Computed values

Compound  Symmetry  System  Method  Remark  Result
(11-20) Mn₂SnF₆ surface  P-31m  11.1 Å thick  HSE06  -  IP 6.52 eV
(010) Ti₃Ir₂NiIn₂Al surface  Amm2  19.0 Å thick  HSE12  -  calculated bandgap energy 0.00 eV
PdAgSn2  P-3m1  -  HSE06  -  calculated bandgap energy 0.00 eV
(100) YRh₃P surface  I4mm  7.9 Å thick  HSE06  -  WF 4.07 eV
Sr3RhIn3Sn2  P-62m  -  r²SCAN  -  average DOS within approximately ±0.2 eV of the Fermi level 0.627 states/eV per atom
Pb₃Mn₃P₂TeO₁₄  P321  Si substituting for P (Si_P), sublattice concentration 1/4  DD-r2SCANH  not the ground state  calculated widest DOS gap near the Fermi level E_F 3.771 eV; calculated electronic gap between occupied and empty levels 3.771 eV; net magnetic moment of the simulation cell (spin only) 29 Bohr magnetons; highest spin magnetic moment among all atomic sites 4.344 Bohr magnetons
ordered Hf₀.₅Zr₀.₅CoZn  Pm  -  PET-OMat-S (machine-learned potential)  -  formation energy referenced to the Cmcm phases of ZrCoZn and HfCoZn 1.195 meV per atom
Ca₂MgTeS₂  Immm  -  PBEsol  doubtful  average electron effective mass 0.44 m_e
ordered SrPdSi₁.₅Ge₁.₅  C2  -  TPSS  doubtful: it includes the strain energy of another functional's geometry  ΔE_f -0.55 eV per atom
Y₃C₂  -  film with its surfaces parallel to the (11-20) planes, approximately 7 Å thick, with Lu on the outermost Y sites  rVV10  -  WF 3.11 eV
ordered Rb₀.₇₅K₀.₂₅Na₀.₅Li₀.₅Te  Fmm2  -  HSE06  -  calculated bandgap energy 2.93 eV
In6AlPAs6  Imm2  -  PBEsol0  -  calculated widest DOS gap near the Fermi level E_F 1.390 eV; calculated electronic gap between occupied and empty levels 1.390 eV
Cu₇Zn₂  P-62m  neutral Zn antisite on the Cu site (Zn_Cu) (13-fold site), Zn-rich environment, 27 atoms per supercell  HSE06  doubtful: it includes the strain energy of another functional's geometry  formation energy E_f -0.07 eV
WN₂  Fd-3m  Nb substituting for W (Nb_W), sublattice concentration 1/8  r2SCAN+D3(BJ)-ATM  -  energy of substitution 0.42 eV
(10-10) Ti₃Ir₂Ge₃ surface  P-62m  18.3 Å thick  HSE06  -  calculated bandgap energy 0.00 eV
Y2RuF2  I4/mmm  (100) surface, 3.5 Å film  BEEF-vdW  doubtful: it includes the strain energy of another functional's geometry  E_surf 1.06 J/m2